{"formula": "a-InGaZnO4", "case": "Zn atom (with a share of the trapped electrons; neighbours O at 1.91 and 1.93 Å; nearest metal In at 2.62 Å; 4.95 Å from the defect) at interstitial H (charge -1; as a hydroxyl; nearest metals In at 2.6 Å, Zn at 2.6 Å, Ga at 2.7 Å, Ga at 2.8 Å and In at 3.0 Å)", "xc": "r2SCAN", "remark": "a learned potential made the glass; metals trap two of the electrons, and in HSE06 such forms are almost never as stable as charge +1; includes a lasting rearrangement of the glass", "increase in s-electron count within the atomic sphere relative to the same atom without the defect": 0.08}